| Formula | Space group | Functional | Average volume per atom [Å³/atom] |
|---|---|---|---|
| Ga3AlS4Te2 | Cm, No. 8 | MS1 | 26.5 |